Computed values

crystal, space group, theory, tuned short-range Hartree–Fock exchange fraction [%], Wannier spread Ω of the orbital used for tuning [Å²]
Cs7GeAs7S15, "P1, #1", an optimally tuned hybrid (PBE-based), 28.9, 2.40
HfTeO5, P-1, an optimally tuned hybrid (PBE-based), 26.9, 0.94
ScSbO4, P21/c, an optimally tuned hybrid (PBE-based), 26.8, 0.95
Y2HfS5, "Pnma, #62", an optimally tuned hybrid (PBE-based), 26.4, 2.47
Mg2ZnO3, "I4/mmm, #139", an optimally tuned hybrid (PBE-based), 32.7, 0.88
HfSi2P4, "R3m, #160", an optimally tuned hybrid (PBE-based), 14.5, 3.37
InVO4, "Cmcm, #63", an optimally tuned hybrid (PBE-based), 21.4, 1.06
ordered Ga0.5Al0.5P, "Pmc2_1, #26", an optimally tuned hybrid (PBE-based), 26.4, 2.65
MoSeS, "P3m1, #156", an optimally tuned hybrid (PBE-based), 7.4, 4.29
CdAl2Te4, Pmn21, an optimally tuned hybrid (PBE-based), 33.0, 3.41
Cs2Cu2ThS4, "C2/m, #12", an optimally tuned hybrid (PBE-based), 25.2, 0.65
RbCaVO4, "P2_1/m, #11", an optimally tuned hybrid (PBE-based), 23.0, 1.17
ordered Mg0.5Zn0.5O, "P4/mmm, #123", an optimally tuned hybrid (PBE-based), 30.5, 0.89
AgBe2AlTe4, Pmn21, an optimally tuned hybrid (PBE-based), 33.1, 3.24
apatite-type Sr5(AsO4)3F, -, an optimally tuned hybrid (PBE-based), 30.9, 1.91
GeSeS, "C2/c, #15", an optimally tuned hybrid (PBE-based), 33.5, 2.18
ilmenite NaBiO3, R-3, an optimally tuned hybrid (PBE-based), 19.4, 0.93
orthorhombic Y2TiO5, -, an optimally tuned hybrid (PBE-based), 27.3, 1.22
CaMgTeSe, P21/m, an optimally tuned hybrid (PBE-based), 38.3, 3.00
PtGe3O8, "C2/c, #15", an optimally tuned hybrid (PBE-based), 24.1, 0.85
C3AsN3F8, C2/c, an optimally tuned hybrid (PBE-based), 42.6, 3.42
Sb3AsI12Br8Cl24, "P-1, #2", an optimally tuned hybrid (PBE-based), 42.5, 2.10
RbPSeS2, Immm, an optimally tuned hybrid (PBE-based), 33.5, 4.13
Hg9O2F14, P-3, an optimally tuned hybrid (PBE-based), 17.4, 1.25